We ran hybrid DFT (HSE06) on La on Hf's site next to interstitial H in monoclinic HfO2 (P21/c) (charge +1, spin 1/2, about C1 symmetry, nucleus: Hf with 7 O at 2.00 to 2.32 Å, 2.1 Å from the atom with the most spin) (remark: the isotropic part lacks core polarization) and found that its isotropic ¹⁷⁷Hf hyperfine coupling a is -24.0 MHz and its axial ¹⁷⁷Hf hyperfine coupling b (A∥ = a + 2b) is -1.14 MHz.